DFT results

We ran DFT-r2SCAN on orthorhombic silver aluminate (remark: signs depend on the cell's orientation) and found that its linear electro-optic coefficient r33 is 5.28 pm/V, its linear electro-optic coefficient r23 is -2.16 pm/V, its linear electro-optic coefficient r42 is -1.50 pm/V, its linear electro-optic coefficient r51 is -0.92 pm/V and its linear electro-optic coefficient r13 is -0.49 pm/V.
When CuInSnS4 (space group Imma, No. 74) (300 K) is calculated with DFT-r2SCAN, the median mean free path (MFP) of heat-conducting phonons is 85 nm, the thermal-conductivity-weighted median phonon group velocity is 2.6 km/s and the median lifetime of heat-carrying phonons is 24 ps.